{"formula": "Cu(hfac) adsorbed on Al/Cu-terminated η2-CuAl(001) (axes b < c < a)", "case": "hfac: hexafluoroacetylacetonate", "xc": "optB88-vdW//rev-vdW-DF2", "remark": "the same calculation in rev-vdW-DF2 missed its lab check", "E_form (ref. Cu(s), H2O(g), CH4(g), HF(g), H2(g)) [eV]": 6.56}
{"formula": "α-quartz SiO2(0001) with 9.7 geminal silanols per nm² after substituting F for 9.7 OH per nm²", "case": "one impact of a neutral 50 eV Ar atom, θi = 0°, b = 1.19 Å from F at +1.3 Å and 1.39 Å from Si at 0 Å relative to the top, T_slab = 0 K, depth positive below the host's top atom and negative above", "xc": "r2SCAN molecular dynamics", "remark": "one trajectory, not a mean", "potential energy gain after 0.8 fs [eV]": -0.01, "potential energy gain after 5 fs [eV]": 0.10, "potential energy gain after 9.2 fs [eV]": 1.19, "potential energy gain after 13.5 fs [eV]": 5.94, "potential energy gain after 18.2 fs [eV]": 7.34, "potential energy gain after 23.2 fs [eV]": 4.20}
{"formula": "4H-carborundum", "case": "Mg atom occupying a Si lattice site adjacent to a Be atom occupying a Si lattice site, 4H polytype, charge -2, on the Si site with 4 C at 1.88 to 1.89 Å, atom: Be with 4 C at 1.77 to 2.11 Å, part of the defect", "xc": "r2SCAN meta-GGA", "remark": "the ground state's spin is unsure", "QTAIM atomic charge of Be in the ground state [e]": 1.63}
{"formula": "hydroxyl-terminated α-Al2O3(0001) (15.3 μ-OH/nm²)", "case": "band of the O-H stretch of OH bonded to two Al (one mode per cell) at the reacting site after the step O-H* + O-Hf(OH)3* → (O)2Hf(OH)2* + H2O (earlier: HfCl4 binds at O-H and loses Cl as HCl, then H2O replaces the grafted group's Cl with OH, releasing HCl (three times)), computational cell 1.4 nm² in area", "xc": "r2SCAN+rVV10", "remark": "such values missed their lab check in r2SCAN+rVV10; the product may have lower forms", "harmonic vibrational wavenumber ν̃ [1/cm]": 3796, "anharmonic vibrational frequency in the Morse approximation [1/cm]": 3609, "harmonic frequency ω of the deuterated analog (D for H) [1/cm]": 2762}